First-principles data

Compound & System & Method & Remark & Result \\
\hline
reaction Pt(MeCp)(CH3)3(g) + 18 N2O(g) → Pt(s) + 9 CO2(g) + 8 H2(g) + 18 N2(g) & - & optB88-vdW//rev-vdW-DF2 & this method missed its lab check, putting depositions too far uphill & ΔE$_{rxn}$ (electronic) -42.35 eV; Gibbs reaction energy at 200 °C, all gases at 1 bar each -54.73 eV; Gibbs reaction energy at 300 °C, all gases at 1 bar each -56.85 eV; Gibbs reaction energy at 400 °C, all gases at 1 bar each -59.03 eV \\
an adlayer of MeCp on Rh(100) & 1.82 nm² cell & rev-vdW-DF2 & a forced packing, past saturation & electron work function at a surface coverage of 3.3 nm⁻² 3.70 eV; mean net charge per adsorbate from Bader analysis, coverage 3.3 per nm² -0.30 e \\